First-principles data

| crystal | symmetry | case | theory | remark | result |
|---|---|---|---|---|---|
| wurtzite gallium nitride | P6₃mc, no. 186 | complex formed by B on the Ga site and a missing Ga atom, total magnetization (μB): 1 for q = -2, 0 for q = -3 | HISS | such values missed their lab check | relaxation energy (charge -2, from the geometry of charge -3) 0.80 eV; Huang Rhys factor (charge -2, from the geometry of charge -3) 16; effective phonon energy (charge -2, along the -2/-3 configuration coordinate) 45 meV; relaxation energy (charge -3, from the geometry of charge -2) 0.83 eV; Huang Rhys factor (charge -3, from the geometry of charge -2) 16; effective phonon energy (charge -3, along the -2/-3 configuration coordinate) 49 meV |
| V_O near the interface of HfO₂/SiO₂ on Si₀.₇₅Ge₀.₂₅(001) pseudomorphically strained to Si | - | 0.3 Å into the Si0.75Ge0.25 from interface 1, the upper (001) face of Si0.75Ge0.25 against SiO2, total charge 0, reaction: Si-Si + HF → Si-F + H-Si | hybrid DFT (HSE06) | one path at one site in one model; not checked against measurements | energy of the initial state relative to the neutral site alone and HF in the gas 0.36 eV; energy of the transition state relative to the neutral site alone and HF in the gas 1.68 eV; energy of the final state relative to the neutral site alone and HF in the gas -0.08 eV |
| otherwise H-covered Si(110) | - | band of the bend of GeH bonded to two Ge (one mode per cell) at the reacting site after the step GeH3* → GeH* + H2(g) (at two bonded surface atoms (Ge-GeH3 and Ge-H)), 1.3 nm² cell | r2SCAN+rVV10 | not checked against measurements; this method's intensities are noisy on Si and Ge, and weak ones by twofold or more; the product may have lower forms | infrared intensity (per cell, field normal to the surface) 4.3 km/mol |
| gaseous VBr4 | - | name: vanadium tetrabromide | r2SCAN-D4//ωB97X-D3(BJ) | not checked against measurements | vertical electron affinity 3.20 eV; adiabatic electron affinity 3.64 eV; anion vertical detachment energy 3.84 eV |
| Zn + Ga system (two neutral atoms in free space) | - | vs. Ecm, classical scattering on the repulsive part of V(r), lowest state found | scalar-relativistic MP2 | not checked against measurements | momentum-transfer cross section (at 100 eV) 3.61 Å² |
| reaction MoCp2Cl* → MoCp2* + Cl* on Mo(110) | - | - | optB88-vdW//rev-vdW-DF2 | the same calculation in rev-vdW-DF2 missed its lab check; the barrier may be far too high, as the path may not begin at the reactant's lowest pose | activation barrier from the adsorbed reactant 0.48 eV |
| gaseous Fe(CO)3(NH3) | - | name: amminetricarbonyliron | ωB97M-V//ωB97X-D3(BJ) | spin-contaminated | change in the anion's energy on relaxing from the neutral's geometry -0.33 eV |
| gas-phase dissociative ionization e⁻ + GaEt → Ga + C2H5⁺ + 2 e⁻ | - | - | B2GP-PLYP-D3(BJ)//ωB97X-D3(BJ) | not checked against measurements | thermochemical threshold energy at 0 K 10.49 eV |